Calculated properties

Task: estimate the DFT (PBEsol) result for Cu substituting for Pt (8-fold site) in LaPt4Ga6 (P-6m2) (1 in 12).
Answer: mean density of states in a window of roughly ±0.4 eV centred on E_F 0.359 states/eV per atom